compound; method; remark; result
NiAl(110) (Pm-3m) on Mg2Sn(111) (Fm-3m); r2SCAN+rVV10 with HSE06 band edges; this method failed a lab check: a barrier's change between two metals on one substrate; "electron barrier -0.13 eV; hole barrier 0.17 eV"
NiSi2 on Si(100), with interfacial Li; r2SCAN with HSE06 band edges; this method failed its lab check; "electron barrier 0.09 eV; hole barrier 1.03 eV"
BaO(110) with a Cr(110) overlayer; r2SCAN+rVV10 with HSE06 band edges; -; electron barrier -0.07 eV
Cr(110) on CaWO4(112) (scheelite structure); r2SCAN+rVV10 with HSE06 band edges; -; electron barrier 0.78 eV
WP2 on 6H-SiC(000-1); r2SCAN with HSE06 band edges; this method failed its lab check; "electron barrier 1.54 eV; hole barrier 1.37 eV"
WSi2 on Si(001), with segregated Ir; r2SCAN with HSE06 band edges; this method failed its lab check; "electron barrier 0.55 eV; hole barrier 0.57 eV"
Ca5Sb3 on Si(110); r2SCAN with HSE06 band edges; this method failed its lab check; "electron barrier 0.36 eV; hole barrier 0.76 eV"
a-GeO2 in contact with GaN; r2SCAN with hybrid band edges; "a learned potential made the glass; this method failed a lab check: barrier for electrons"; electron barrier 1.081 eV
Hf(10-11) (P63/mmc) on ZrSiO4(100) (I41/amd); r2SCAN+rVV10 with HSE06 band edges; this method failed a lab check: a barrier's change between two metals on one substrate; "electron barrier 1.24 eV; hole barrier 5.25 eV"
a-Sc0.6Hf0.4O1.7 in contact with 4H-SiC; r2SCAN with hybrid band edges; "a learned potential made the glass; this method failed a lab check: barrier for electrons"; electron barrier 0.77 eV
Hf5Ge3 on AlGaN2(000-1); r2SCAN with HSE06 band edges; this method failed its lab check; "electron barrier 1.78 eV; hole barrier 2.40 eV"
MgY on β-Ga2O3(100); r2SCAN with HSE06 band edges; this method failed its lab check; "electron barrier 0.09 eV; hole barrier 4.10 eV"
Cu3Sn(001) (Pmmn) on P(010) (Cmce); r2SCAN+rVV10 with HSE06 band edges; this method failed a lab check: a barrier's change between two metals on one substrate; "electron barrier 0.24 eV; hole barrier 0.16 eV"
P-3m1 PdTe2(0001) on R-3m RbErS2(0001); r2SCAN+rVV10 with HSE06 band edges; "this method failed a lab check: a barrier's change between two metals on one substrate; 4f levels left out"; "electron barrier 2.89 eV; hole barrier 0.27 eV"
monolayer MoSi2N4 on Ag(111); r2SCAN+rVV10 with HSE06 band edges; this method failed a lab check: a barrier's change between two contacts, against spectra; "electron barrier 0.088 eV; hole barrier 2.289 eV"
BaO-terminated BaTiO3(001) with a Sn(100) overlayer; r2SCAN+rVV10 with HSE06 band edges; the interface didn't stay intact; electron barrier 1.44 eV
Bi(0001) (R-3m) on LaAlO3(110) (Pm-3m); r2SCAN+rVV10 with HSE06 band edges; this method failed a lab check: a barrier's change between two metals on one substrate; "electron barrier 1.45 eV; hole barrier 3.42 eV"
P63/mcm Hf5Al3N(10-10) on R3m BaTiO3(11-20); r2SCAN+rVV10 with HSE06 band edges; this method failed a lab check: a barrier's change between two metals on one substrate; "electron barrier 0.24 eV; hole barrier 3.43 eV"
MoN on AlGaAs2(110); r2SCAN with HSE06 band edges; "this method failed a lab check: a barrier's change between two contacts on one III–V crystal; this method failed a lab check: a barrier's change between two nitrides or other such compounds on Si or Ge"; "electron barrier 0.83 eV; hole barrier 0.91 eV"
Ga on CdSe(000-1); r2SCAN with HSE06 band edges; "this method failed a lab check: a barrier's change between two contacts on one III–V crystal; this method failed a lab check: a barrier's change between two nitrides or other such compounds on Si or Ge"; "electron barrier -0.22 eV; hole barrier 1.63 eV"
monolayer phosphorene on RuAl(110); r2SCAN+rVV10 with HSE06 band edges; "the sheet didn't stay whole; this method failed a lab check: a barrier's change between two contacts, against spectra"; "electron barrier 0.393 eV; hole barrier 1.124 eV"
Li(110) on AlN(10−10) (wurtzite structure); r2SCAN+rVV10 with HSE06 band edges; -; electron barrier 2.55 eV
Zr3Si2 on Si(100), with interfacial La; r2SCAN with HSE06 band edges; this method failed its lab check; "electron barrier 0.09 eV; hole barrier 1.03 eV"
WO3(010) with an Al(001) overlayer; r2SCAN+rVV10 with HSE06 band edges; -; electron barrier -0.12 eV
Au3Zn on 4H-SiC(0001); r2SCAN with HSE06 band edges; this method failed its lab check; "electron barrier 1.54 eV; hole barrier 1.60 eV"
Rh2Si on InGaAs2(001); r2SCAN with HSE06 band edges; "this method failed a lab check: a barrier's change between two contacts on one III–V crystal; this method failed a lab check: a barrier's change between two nitrides or other such compounds on Si or Ge"; "electron barrier -0.02 eV; hole barrier 0.54 eV"
C2 Ni5Ge3(100) on I4/mmm Ba2SnO4(001); r2SCAN+rVV10 with HSE06 band edges; this method failed a lab check: a barrier's change between two metals on one substrate; "electron barrier 1.46 eV; hole barrier 2.96 eV"
CaBi2 on Si(100); r2SCAN with HSE06 band edges; this method failed its lab check; "electron barrier 0.49 eV; hole barrier 0.63 eV"
a-Hf0.8Si0.2O1.22N0.52 in contact with GaN; r2SCAN with hybrid band edges; "a learned potential made the glass; this method failed a lab check: barrier for electrons"; electron barrier 1.459 eV
PtSi on Si(111), with interfacial Te; r2SCAN with HSE06 band edges; this method failed its lab check; "electron barrier 0.35 eV; hole barrier 0.77 eV"
P213 RhSi(100) on P63mc CdSe(11-20); r2SCAN+rVV10 with HSE06 band edges; this method failed a lab check: a barrier's change between two metals on one substrate; "electron barrier 0.21 eV; hole barrier 1.25 eV"
HfRh3 on AlGaAs2(110); r2SCAN with HSE06 band edges; this method failed its lab check; "electron barrier 0.83 eV; hole barrier 0.91 eV"